DFT results

With r²SCAN+U, we obtain for the (11-20) surface of Mo2O3 (R-3c) (on: cation) (remark: with the H2O split) an E<sub>ads</sub>(H<sub>2</sub>O) on a metal or metalloid ion of -2.65 eV and a cation-site adsorption energy of CO relative to that of H<sub>2</sub>O of 1.34 eV.